Computed values

Bi1 Li4 Rb2 Sb1 [Pmm2, orthorhombic], neutral Rb interstitial (Rb$_\text{i}$), 32-atom supercell, elemental reference states by DFT-LDA (remark: doubtful: it includes the strain energy of another functional's geometry) -> energy of formation 0.89 eV
Pt3 S5 Se5 Zr2 [P3m1, trigonal], neutral Se interstitial (Se$_\text{i}$), 45-atom supercell, elemental reference states by SOGGA (remark: doubtful: it includes the strain energy of another functional's geometry) -> energy of formation 1.10 eV
As1 Cu3 Pd4 [I4/mmm, tetragonal], neutral Cu vacancy defect (Vac$_\text{Cu}$) (next to 4 As, 2 Cu and 8 Pd), 32-atom supercell, elemental reference states by r2SCAN+SOC (remark: doubtful: it includes the strain energy of another functional's geometry) -> energy of formation 0.15 eV
Al3 In1 N6 Sc2 [P$\bar{3}$m1, trigonal], neutral Sc antisite on the Al site (Sc$_\text{Al}$) (site 2 of 2), 48-atom supercell, elemental reference states by DFT-LDA (remark: doubtful: it includes the strain energy of another functional's geometry) -> energy of formation -1.26 eV
Co5Se8 [I-4m2], neutral H interstitial, 26-atom cell, Se-rich by HSE (remark: doubtful: it includes the strain energy of another functional's geometry) -> energy of formation -0.10 eV
Hf2 S4 Se2 Ti1, neutral Se antisite on the S site (Se$_\text{S}$) (next to 2 Hf and 1 Ti) in a sheet, 27-atom supercell, elemental reference states by GGA-PBEsol -> energy of formation 0.43 eV
Sc4RuInGa2 [R-3m], neutral Ru vacancy, 32-atom cell, from the pure elements by r²SCAN -> energy of formation 1.42 eV
ordered Ge$_{0.7}$Si$_{0.3}$ [Cm, monoclinic], neutral Ge vacancy defect (Vac$_\text{Ge}$) (site 2 of 7), Si-rich case, periodic cell with 30 atoms by PET-OMAD-S (machine-learned potential) -> energy of formation 2.41 eV
Te12 Th7 [P$\bar{6}$, hexagonal], neutral interstitial N atom (N$_\text{i}$), Te-rich case, periodic cell with 38 atoms by GGA-PBEsol -> energy of formation -2.45 eV
Ca1 La5 S8 [I$\bar{4}$, tetragonal], neutral Ca antisite on the La site (Ca$_\text{La}$) (site 1 of 2), 28-atom supercell, elemental reference states by GGA-PBEsol -> energy of formation 0.04 eV
Cu3 Nb1 Se3 Te1 [R3m, rhombohedral], neutral Te vacancy defect (Vac$_\text{Te}$), 32-atom supercell, elemental reference states by HSE (remark: doubtful: it includes the strain energy of another functional's geometry) -> energy of formation 3.30 eV
Ge4Si [C2/m], neutral Ge vacancy (site 4 of 4), 30-atom cell, Si-rich by AM05 (remark: doubtful: it includes the strain energy of another functional's geometry) -> energy of formation 2.66 eV
Y2Cu3GaGe4 [P-4m2], neutral Ge vacancy (site 2 of 3), 30-atom cell, from the pure elements by r²SCAN -> energy of formation 0.63 eV
Ag1 Ni1 O4 Pt1 [Imma, orthorhombic], neutral Ni vacancy defect (Vac$_\text{Ni}$), 28-atom supercell, elemental reference states by HSE (remark: doubtful: it includes the strain energy of another functional's geometry) -> energy of formation 5.73 eV
In7 Rh4 Y3 [P$\bar{1}$, triclinic], neutral In interstitial (In$_\text{i}$), 28-atom supercell, elemental reference states by GGA-PBEsol -> energy of formation 0.94 eV
Sr3PtSn3 [P-1], neutral Sr vacancy (15-fold site), 28-atom cell, from the pure elements by SevenNet-0 (machine-learned potential) -> energy of formation 2.24 eV